crystal, space group, system, functional, remark, result
CrIr2Rh, I-4m2, -, DFT (PBEsol), -, cell length a 3.757 Å; cell parameter along the c axis 7.541 Å
Y6Cu2Zn3Ag, "I4mm, #107", -, DFT (PBEsol), -, density of states within about 0.4 eV of the Fermi energy 0.861 states/eV per atom; Voigt–Reuss–Hill shear modulus 34.30 GPa; VRH-averaged elastic modulus E 88.77 GPa; highest phonon frequency at q = 0 for the cell used in the calculation 174.0 cm^-1; Poisson's ratio (Voigt–Reuss–Hill average) 0.294; isotropic aggregate VP 4.344 km/s
Hf3S2Te4, "P3m1, #156", -, DFT-LDA, doubtful, density of states within about 0.4 eV of the Fermi energy 0.250 states/eV per atom
GaVO4, "Cmcm, #63", -, HSE06 hybrid DFT, -, calculated band gap Eg 4.88 eV
Hf6ZrCN6, "R3m, #160", "neutral N vacancy (site 6 of 6), 42 atoms/cell", HSE06 hybrid DFT, -, density of states within about 0.4 eV of the Fermi energy 0.244 states/eV per atom
V5MnSi2, "P-4m2, #115", -, r2SCAN meta-GGA, -, cell length a 4.614 Å; cell parameter along the c axis 4.634 Å; ρ_calc 6.157 g/cm^3; mean NN distance 2.374 Å; average distance between Mn and its 14 nearest neighbours 2.686 Å
CsMg2Zn2As3, Pmmm, "neutral He interstitial, 32-atom cell", r2SCAN meta-GGA, -, max. displacement of host atoms 0.091 Å
Ta3MoSi2, "Fmm2, #42", "neutral interstitial H atom, 36 atoms/cell", r2SCAN meta-GGA, -, max. displacement of host atoms 0.061 Å
ordered Zr0.75Ti0.25Rh, "P4/mmm, #123", "Na dopant on a Zr site (12-fold site), 1 in every 12 substituted", HSE12s, -, density of states within about 0.4 eV of the Fermi energy 0.660 states/eV per atom
HfZr4Nb2N7, Cm, "neutral Zr vacancy (site 4 of 4), 42-atom cell", r2SCAN meta-GGA, -, density of states within about 0.4 eV of the Fermi energy 0.320 states/eV per atom
Ti2TaCo3, "P4/mmm, #123", "(101) surface, 8.2 Å thick film", HSE06 hybrid DFT, -, calculated band gap Eg 0.00 eV
W2Mo2Co, "P1, #1", -, DFT (PBEsol), -, magnetic moment per atom 0.32 μ_B/atom
Y4Ag, "I4/mmm, #139", "(101) surface, 3.5 Å thick film", r2SCAN meta-GGA, -, density of states within about 0.2 eV of the Fermi energy 1.926 states/eV per atom
Ag2S, "P212121, #19", "(001) surface, 7.1 Å thick film", PBEsol+D3, -, VBM depth below vacuum 5.15 eV
BaMg2Si2, "I4/mmm, #139", "K dopant on a Ba site, 1 in every 5 substituted", DFT (PBEsol), -, energy of substitution 1.42 eV
Pb4CdS3Se2, "I4mm, #107", "(100) surface, 4.2 Å thick film", HSE06 hybrid DFT, -, electron affinity (EA) 3.06 eV
Hf8Co4Sn3Sb, "Cm, #8", -, HSE06 hybrid DFT, -, calculated band gap Eg 0.00 eV
PtAu5Zn2, "Pm, #6", near configuration, MACE-MPA-0 (machine-learned potential), -, defect pairing energy (negative when pairing is favourable) 0.013 eV
BaFe2P2O8, "R-3, #148", "Sb dopant on a P site, 1 in every 8 substituted", r2SCAN+rVV10, -, total magnetic moment per cell 32 μB; highest spin moment of any atom 3.596 μB
Pd3Cu7, "C2/m, #12", -, HISS, -, calculated band gap Eg 0.00 eV
W4Sn2Te7SSe4, P1, -, HSE06 hybrid DFT, -, calculated band gap Eg 0.00 eV
2H-BaNiO3, P63/mmc, "Pb substituting for Ni, 1 in 6", PBEsol+SOC, -, calculated maximum gap around the Fermi energy 1.189 eV; calculated E_LUMO − E_HOMO 1.189 eV
Nb2NiGe2, "C2/m, #12", "(100) surface, 8.6 Å thick film", vdW-DF3-opt1, doubtful: it includes the strain energy of another functional's geometry, surface formation energy 2.07 J/m2
cubic Laves phase ScIr2, -, -, DFT-LDA, -, density of states within about 0.4 eV of the Fermi energy 0.804 states/eV per atom